First-principles data

Within r2SCAN, zirconium palladium silicide (ZrPd₆Si₄) (P6̄m2) is found to have a unit cell dimension a of 7.122 Å and a c-axis length of 3.736 Å.

Ga₄AlAs₃Sb₂ (Cm) was studied in r2SCAN, where its unit cell dimension a equals 7.180 Å, its unit-cell parameter b equals 4.146 Å and its c-axis length equals 17.08 Å.

P substituting for N (site 3 of 4) in ScInAl6N8 (C2/m) (6.25% P) was studied in r2SCAN, where its unit cell dimension a equals 19.90 Å, its unit-cell parameter b equals 3.003 Å, its c-axis length equals 5.167 Å, its mean distance between the dopant and its 6 nearest neighbours equals 2.301 Å and its change in average atomic volume equals 4.930 %.

Au substituting for Mg (site 2 of 2) in beta-MgMoO4 (C2/m) (1 in 4) was studied in HSE06, where its unit cell dimension a equals 10.42 Å, its unit-cell parameter b equals 9.187 Å, its c-axis length equals 7.295 Å, its mean distance between the dopant and its 6 nearest neighbours equals 2.244 Å and its change in average atomic volume equals 4.005 %.

Within r2SCAN, intermetallic Nb₃W₂Mo₂ (R3̄m) is found to have a unit cell dimension a of 4.536 Å, a c-axis length of 19.50 Å, a mass per unit volume of 12.02 g/cm³, a ⟨dNN⟩ of 2.759 Å and a minimum distance between any two atoms of 2.752 Å.

The Cd_Hg defect in silver mercury indium telluride (AgHg₂InTe₄) (I4̄2m) (on 1 of 8 sublattice sites) was studied in r2SCAN, where its unit cell dimension a equals 6.581 Å, its c-axis length equals 12.87 Å, its mean distance between the dopant and its 4 nearest neighbours equals 2.842 Å and its change in average atomic volume equals -0.081 %.

intermetallic HfCu₄Al (F4̄3m) was studied in r2SCAN, where its unit cell dimension a equals 6.882 Å.

ordered Cd₀.₅Hg₀.₅O (C2/m) was studied in r2SCAN, where its unit cell dimension a equals 6.065 Å, its unit-cell parameter b equals 3.501 Å, its c-axis length equals 6.583 Å, its mass per unit volume equals 8.605 g/cm³, its ⟨dNN⟩ equals 2.075 Å and its average distance from Hg to its 2 nearest neighbors equals 1.993 Å.

The In_V defect (4-fold site) in scandium vanadium oxide (Sc₂VO₅) (I4̄) (on 1 of 5 sublattice sites) was studied in r2SCAN, where its unit cell dimension a equals 7.768 Å, its c-axis length equals 14.56 Å, its mean distance between the dopant and its 4 nearest neighbours equals 2.043 Å and its change in average atomic volume equals -0.051 %.

cesium thallium manganese chloride (Cs₂TlMnCl₆) (Fm3̄m) was studied in r2SCAN, where its unit cell dimension a equals 10.69 Å.

Y₆SbP₂S₃ (C2/m) was studied in r2SCAN, where its unit cell dimension a equals 17.55 Å, its unit-cell parameter b equals 4.028 Å, its c-axis length equals 8.087 Å and its conventional unit cell angle β equals 102.8 deg.

Within r2SCAN, the Sb_Si defect in antifluorite Mg₂Si (on 1 of 16 sublattice sites) is found to have a unit cell dimension a of 6.361 Å, a mean distance between the dopant and its 8 nearest neighbours of 2.906 Å and a change in average atomic volume of 1.088 %.

The Mg_Sc defect in NiAs-type ScTe (5.56% Mg doping) was studied in r2SCAN, where its unit cell dimension a equals 4.181 Å, its c-axis length equals 6.834 Å, its mean distance between the dopant and its 6 nearest neighbours equals 2.946 Å and its change in average atomic volume equals 0.222 %.

GaAs (P42/mnm) was studied in r2SCAN, where its unit cell dimension a equals 6.923 Å and its c-axis length equals 4.008 Å.

magnesium scandium iridium boride (Mg₂Sc₂Ir₄B) (I4/mmm) was studied in r2SCAN, where its unit cell dimension a equals 6.023 Å and its c-axis length equals 7.524 Å.

Within HSE06, the O_F defect in AgTlGeF₆ (P312) (5.56% O doping) is found to have a unit cell dimension a of 5.858 Å, a c-axis length of 5.680 Å, a d_avg (doped site to nearest atom) of 1.818 Å and a change in average atomic volume of -1.369 %.

A sheet of Hf2SSe3 was studied in r2SCAN, where its unit cell dimension a equals 3.745 Å, its unit-cell parameter b equals 12.95 Å and its geometric thickness (center to center of the outermost atoms) equals 3.217 Å.

Bi substituting for Si in CaAlSiO4F (C2/c) (1 in 4) was studied in HSE06, where its unit cell dimension a equals 6.662 Å, its unit-cell parameter b equals 8.631 Å, its c-axis length equals 7.229 Å, its mean distance between the dopant and its 4 nearest neighbours equals 2.048 Å and its change in average atomic volume equals 7.201 %.

Ta2NbO6 (P42/mnm) was studied in r2SCAN, where its unit cell dimension a equals 4.946 Å and its c-axis length equals 8.693 Å.

Within HSE06, magnesium cadmium zinc telluride (MgCd₂Zn₄Te₇) (R3m) is found to have a unit cell dimension a of 4.451 Å and a c-axis length of 76.95 Å.

Within r2SCAN, gold tin indium selenide (AuSnInSe₃) (Cmcm) is found to have a unit cell dimension a of 4.008 Å, a unit-cell parameter b of 14.36 Å and a c-axis length of 10.75 Å.

intermetallic Hf₄CuZn (P4/mmm) was studied in r2SCAN, where its unit cell dimension a equals 3.177 Å, its c-axis length equals 11.26 Å, its mass per unit volume equals 12.32 g/cm³, its ⟨dNN⟩ equals 2.861 Å and its minimum distance between any two atoms equals 2.836 Å.

Within r2SCAN, the C_N defect (site 6 of 6) in barium tungsten nitride (BaWN₃) (P1) (16.7% C doping) is found to have a unit cell dimension a of 3.782 Å, a unit-cell parameter b of 6.551 Å, a c-axis length of 6.904 Å, a d_avg (doped site to nearest atom) of 1.346 Å and a change in average atomic volume of 1.950 %.

Within PBEsol, the Se_O defect (site 2 of 3) in uranium cadmium oxide (UCd₂O₅) (C2/c) (on 1 of 20 sublattice sites) is found to have a unit cell dimension a of 11.56 Å, a unit-cell parameter b of 5.590 Å, a c-axis length of 7.959 Å, a mean distance between the dopant and its 3 nearest neighbours of 2.628 Å and a change in average atomic volume of 2.731 %.

Within HSE06, the Se_S defect in celestine (SrSO₄) (Pnma) (25% Se doping) is found to have a unit cell dimension a of 8.415 Å, a unit-cell parameter b of 5.484 Å, a c-axis length of 6.976 Å, a mean distance between the dopant and its 4 nearest neighbours of 1.632 Å and a change in average atomic volume of 2.817 %.

The Mg_Ca defect in calcium tin oxide (Ca₂SnO₄) (Pbam) (on 1 of 8 sublattice sites) was studied in r2SCAN, where its unit cell dimension a equals 5.721 Å, its unit-cell parameter b equals 9.690 Å, its c-axis length equals 3.237 Å, its mean distance between the dopant and its 7 nearest neighbours equals 2.345 Å and its change in average atomic volume equals -1.551 %.

Within r2SCAN, the Cr_Ni defect in spinel Ni₂GeO₄ (on 1 of 8 sublattice sites) is found to have a unit cell dimension a of 8.246 Å, a mean distance between the dopant and its 6 nearest neighbours of 2.023 Å and a change in average atomic volume of 0.878 %.

Within PBEsol, a (100) film of intermetallic IrSn₄ (~13 Å thick) is found to have a unit cell dimension a of 5.669 Å, a unit-cell parameter b of 6.334 Å, a ⟨dNN⟩ of 2.668 Å and a geometric thickness (center to center of the outermost atoms) of 11.87 Å.

Within r2SCAN, pyrite-type PbO₂ is found to have a unit cell dimension a of 5.367 Å, a mass per unit volume of 10.28 g/cm³, a ⟨dNN⟩ of 2.191 Å and a minimum distance between any two atoms of 2.191 Å. Experiment gives PbO2 (tetragonal, P42/mnm) a density of 9.37 g/cm³.

Within r2SCAN, ScTi2PtN (I4/mcm) is found to have a unit cell dimension a of 5.728 Å, a c-axis length of 8.800 Å, a mass per unit volume of 8.046 g/cm³, a ⟨dNN⟩ of 2.227 Å and a minimum distance between any two atoms of 2.087 Å.

ordered AlP₀.₈Sb₀.₂ (I4̄) was studied in HSE06, where its unit cell dimension a equals 8.857 Å and its c-axis length equals 5.610 Å.

MgCdSeTe (R3m) was studied in PBEsol, where its unit cell dimension a equals 4.410 Å, its c-axis length equals 21.54 Å, its mass per unit volume equals 4.713 g/cm³, its ⟨dNN⟩ equals 2.667 Å and its average distance from Cd to its 4 nearest neighbors equals 2.736 Å.